Computed values

[r²SCAN+SOC] SnMo3Nb3Ge [R3], Sb substitutional on Sn (Sb_Sn), substituted fraction x = 1/4: electronic DOS in a window of about ±0.4 eV centered on the Fermi energy = 0.422 states/eV per atom
[HSE12] InNi2La [P6_3/mmc], Y substitutional on La (Y_La), substituted fraction x = 1/8: electronic DOS in a window of about ±0.4 eV centered on the Fermi energy = 0.475 states/eV per atom
[HSE] AgPd2Sr5 [Fmmm], neutral Ag monovacancy (V_Ag), 32 atoms per supercell: electronic DOS in a window of about ±0.4 eV centered on the Fermi energy = 0.520 states/eV per atom
[DFT-LDA] Ni3Nb2Si [P6_3/mmc]: electronic DOS in a window of about ±0.4 eV centered on the Fermi energy = 1.281 states/eV per atom
[rev-vdW-DF2] Al3LaGe2 [P6_3/mmc], neutral antisite Al on the La sublattice (Al_La), 48 atoms per supercell: electronic DOS in a window of about ±0.4 eV centered on the Fermi energy = 0.414 states/eV per atom
[HISS] Ti3NbO8 [C2/m]: electronic DOS in a window of about ±0.4 eV centered on the Fermi energy = 0.367 states/eV per atom
[r²SCAN] Pb2Pd3Te2 [Pmmn], neutral interstitial B atom (B_i), 28 atoms per supercell: electronic DOS in a window of about ±0.4 eV centered on the Fermi energy = 0.319 states/eV per atom
[GGA-PBEsol] TiVCN [R3m]: electronic DOS in a window of about ±0.4 eV centered on the Fermi energy = 0.486 states/eV per atom